Formula  Symmetry  Method  Average interband contribution to Im(ε) in the 800–2500 nm range
GaVTaC  P6<sub>3</sub>mc  DFT (r2SCAN)  28
Zr<sub>4</sub>HfO  C2/c  DFT (r2SCAN)  40
AuPt  R-3m  DFT (r2SCAN)  35
Al<sub>3</sub>PtNb<sub>2</sub>  P6<sub>3</sub>/mmc  DFT (r2SCAN)  43